DFT results

crystal	space group	theory	result
ZrFeB4	#65	r2SCAN meta-GGA	electric field gradient (EFG) Vzz at zirconium nuclei -1.25 ×10²¹ V/m²; EFG asymmetry parameter η at the Zr site 0.61; Zr NQCC (absolute value) 5.33 MHz; Zr NQR frequency ν_NQR (highest line) 1.50 MHz; electric field gradient (EFG) Vzz at iron nuclei -0.58 ×10²¹ V/m²; EFG asymmetry parameter η at the Fe site 0.80
antiperovskite Mn3RhN	Pm-3m	r2SCAN meta-GGA	manganese 3d occupation number per atom 5.5; occupied Mn 3d band center relative to the Fermi level -3.16 eV; rhodium 4d occupation number per atom 8.6; occupied Rh 4d band center relative to the Fermi level -2.29 eV; nitrogen 2p occupation number per atom 4.4; occupied N 2p band center relative to the Fermi level -6.37 eV
Nb4BC2	#63	r2SCAN meta-GGA	lightness in the CIE L*a*b* color space 78; CIELAB a* 2; b* (CIELAB color) 6; C* (CIELAB color) 6
BaCu2Ge2	#139	r2SCAN meta-GGA	stiffness coefficient c11 141 GPa; stiffness coefficient c12 35.9 GPa; stiffness coefficient c13 50.1 GPa; stiffness coefficient c33 75.1 GPa; stiffness coefficient c44 43.4 GPa; stiffness coefficient c66 33.2 GPa